Q: What does DFT-PBEsol give for Sn3AsTe2 [I4/mmm]?
A: The cell volume per atom is 28.3 Å^3/atom.

Task: estimate the MACE-MPA-0 (machine-learned potential) result for Ga3AlNi2Co2Ir4Hf4 [Fmm2] (remark: doubtful: it relaxed to a cell whose proportions differ from the given one's by over 8%).
Answer: formation energy -0.69 eV/atom

Q: What does DFT-PBEsol give for Nb6AlGaC2 [Amm2] (remark: doubtful: two programs disagree under PBEsol)?
A: The extinction coefficient κ (λ = 589 nm) is 2.872.

Q: What does r2SCAN+rVV10 give for F_O in MnLa4OS6 [P6_3mc] (1/4 substitution) (remark: not the ground state)?
A: The substitutional energy is 0.76 eV.

Task: estimate the HISS result for the (100) surface of Rh3Pt [I4/mmm] (7.6 Å film).
Answer: N(E) within ~0.2 eV of E_F 1.101 states/eV per atom

Q: What does HSE12 give for neutral V_S (next to 3 In and 1 Sn) in In4SnMnS8 [R3m] (periodic cell with 28 atoms) (remark: not the ground state)?
A: The max. atomic spin moment m_s is 4.323 Bohr magnetons.

Q: What does DFT-PBEsol give for PtPd2Al [Fmmm]?
A: The N(E) within ~0.4 eV of E_F is 0.578 states/eV per atom.

Task: estimate the MS0 result for SrMg4Ga2 [Cmmm].
Answer: N(E) within ~0.2 eV of E_F 0.406 states/eV per atom

Task: estimate the DFT-r2SCAN result for the (100) facet of Al2Ni2Sc [P4/nmm] (5.7 Å thick).
Answer: N(E) within ~0.2 eV of E_F 0.694 states/eV per atom

Task: estimate the DFT-PBEsol result for neutral Sn_V in Sn2NiFeV2 [I-42d] (24-atom cell, chemical potentials of the pure elements).
Answer: defect formation energy 0.99 eV

Q: What does HISS give for a (100) surface slab of Sn2ZnY (thickness ~9 Å, Si replacing the outermost Sn atoms)?
A: The N(E) within ~0.2 eV of E_F is 0.308 states/eV per atom.

Task: estimate the DFT-PBEsol result for Bi2LiK2RbCs2 [R3m].
Answer: polycrystalline shear modulus in the Voigt-Reuss-Hill approximation 5.90 GPa, Young's modulus (Voigt–Reuss–Hill average) 15.11 GPa, highest Γ-point phonon frequency of the simulation cell 421.8 cm^-1, formation energy referenced to the R-3m phases of Rb3K2LiBi2 and Cs3K2LiBi2 -0.714 meV atom⁻¹, ν (Hill average) 0.280 and longitudinal sound velocity v_l (polycrystalline) 2.136 km/s

Q: What does DFT-PBEsol give for the (110) facet of ZnPt2Fe [P4/mmm] (3.9 Å thick) (remark: doubtful)?
A: The spin polarization ratio near the Fermi energy is -48.02 %.

Task: estimate the DFT-PBEsol result for the (110) facet of ZnRuHf2 [P4/mmm] (6.8 Å thick).
Answer: work function Φ 4.25 eV

Task: estimate the DFT-r2SCAN result for PdCoTi4 [P4/mmm].
Answer: unit cell dimension a 3.036 Å and c 9.876 Å

Task: estimate the AM05+U result for infinite-layer CuSrO2.
Answer: N(E) within ~0.4 eV of E_F 0.202 states/eV per atom